We ran vdW-DF2 on neutral antisite Pd on the Ca sublattice (Pd$_{Ca}$) in CaYRhPd (space group F$\bar{4}$3m, #216) (supercell of 32 atoms) and found that its average DOS within approximately ±0.4 eV of the Fermi level is 0.479 states/eV per atom.
We ran hybrid DFT (HSE06) on a Mn dopant on a Cu site (Mn$_{Cu}$) in Co$_{2}$CuAl$_{3}$ (space group P4/mmm, #123) (site fraction 1/4) and found that its average DOS within approximately ±0.4 eV of the Fermi level is 0.223 states/eV per atom.
We ran DFT (r2SCAN) on a vanadium dopant on a Ta site (site 1 of 4) in Ta$_{15}$W (space group Pm$\bar{3}$m, #221) (site fraction 1/30) and found that its average DOS within approximately ±0.4 eV of the Fermi level is 1.222 states/eV per atom.
When a Li dopant on a Cu site (Li$_{Cu}$) in Ir$_{7}$Cu (space group Fm$\bar{3}$m, #225) (site fraction 1/4) is calculated with r²SCAN+SOC, the average DOS within approximately ±0.4 eV of the Fermi level is 1.019 states/eV per atom.
We ran DFT (PBEsol) on Sr$_{2}$IrRh$_{4}$Sb$_{3}$ (space group P$\bar{4}$m2, #115) and found that its average DOS within approximately ±0.4 eV of the Fermi level is 0.706 states/eV per atom.
We ran r²SCAN-L on damiaoite (PtIn$_{2}$) and found that its average DOS within approximately ±0.4 eV of the Fermi level is 0.382 states/eV per atom.
We ran r²SCAN+SOC on Ga substituting for Si (site 2 of 3) in BaSi6 (space group Cmcm) (1 in 36) and found that its average DOS within approximately ±0.4 eV of the Fermi level is 0.300 states/eV per atom.
When a Nb dopant on a Ti site (Nb$_{Ti}$) in NiTi (space group Pnma, #62) (site fraction 1/16) is calculated with HSEsol, the average DOS within approximately ±0.4 eV of the Fermi level is 0.578 states/eV per atom.
When a neutral H interstitial (H$_{i}$) in Pd$_{3}$AgCu$_{2}$ (space group P4/mmm, #123) (supercell of 24 atoms) is calculated with rev-vdW-DF2, the average DOS within approximately ±0.4 eV of the Fermi level is 0.890 states/eV per atom.
We ran DFT (LDA) on a neutral Sn vacancy (10-fold site) in Y3NiSn5 (space group P31m) (27-atom cell) and found that its average DOS within approximately ±0.4 eV of the Fermi level is 0.601 states/eV per atom.
We ran DFT (LDA) on a neutral Si vacancy (next to 4 Ge) in Ge10Si3C3 (space group P3m1) (48-atom cell) (remark: doubtful: a label or description may not fit the structure that was computed) and found that its average DOS within approximately ±0.4 eV of the Fermi level is 0.179 states/eV per atom.
When Mg substituting for Nb (5-fold site) in γ-Nb4N3 (space group I4/mmm) (12.5% Mg) is calculated with DFT (PBEsol), the average DOS within approximately ±0.4 eV of the Fermi level is 0.390 states/eV per atom.
We ran r²SCAN-L on SrAuAl6 (space group P4/mmm) and found that its average DOS within approximately ±0.4 eV of the Fermi level is 0.242 states/eV per atom.
We ran DFT (LDA) on an As dopant on a Ge site (As$_{Ge}$) (4-fold site) in ZrCuGe$_{2}$ (space group P4/nmm, #129) (site fraction 1/16) and found that its average DOS within approximately ±0.4 eV of the Fermi level is 0.342 states/eV per atom.
When In substituting for Sn (site 2 of 2) in MgSn3 (space group I4/mmm) (1 in 24) is calculated with DFT (LDA), the average DOS within approximately ±0.4 eV of the Fermi level is 0.468 states/eV per atom.
When Hf5ZrO2 (space group C2) is calculated with DFT (PBEsol), the average DOS within approximately ±0.4 eV of the Fermi level is 0.578 states/eV per atom and the energy relative to the composition-weighted average of Zr$_{3}$O and Hf$_{3}$O in their P6322 forms is 0.224 meV atom⁻¹.
When SnHfNb2S8 (space group P2/m) is calculated with r²SCAN+D3(BJ), the average DOS within approximately ±0.4 eV of the Fermi level is 0.417 states/eV per atom.
We ran r²SCAN-L on an Al dopant on a Zn site (Al$_{Zn}$) in CaScZn$_{4}$ (space group F$\bar{4}$3m, #216) (site fraction 1/16) and found that its average DOS within approximately ±0.4 eV of the Fermi level is 0.539 states/eV per atom.
When a Co dopant on a Ni site (Co$_{Ni}$) in Ag$_{3}$Cu$_{2}$NiSn$_{2}$ (space group P$\bar{4}$m2, #115) (site fraction 1/4) is calculated with hybrid DFT (HSE06), the average DOS within approximately ±0.4 eV of the Fermi level is 0.283 states/eV per atom.
When Sc$_{3}$Te$_{4}$ (space group Cmmm, #65) is calculated with HSE12s, the average DOS within approximately ±0.4 eV of the Fermi level is 0.315 states/eV per atom.
When neutral antisite Mo on the W sublattice (Mo$_{W}$) in WMo$_{5}$N$_{3}$ (space group P3m1, #156) (supercell of 36 atoms) is calculated with DFT (PBEsol), the average DOS within approximately ±0.4 eV of the Fermi level is 0.574 states/eV per atom.
When an Ag dopant on an Au site (Ag$_{Au}$) in PtAuGa$_{2}$ (space group P$\bar{3}$m1, #164) (site fraction 1/9) is calculated with DFT (LDA), the average DOS within approximately ±0.4 eV of the Fermi level is 0.375 states/eV per atom.
We ran MN15-L on Ca3PbAg4Bi4 (space group Cm) and found that its average DOS within approximately ±0.4 eV of the Fermi level is 0.119 states/eV per atom.
When Ru4CoNi2 (space group Fmm2) is calculated with DFT (r2SCAN), the average DOS within approximately ±0.4 eV of the Fermi level is 1.230 states/eV per atom, the spin polarisation of the electronic states near the Fermi level is -9.50 % and the maximum spin magnetic moment on a single atom is 1.560 Bohr magnetons.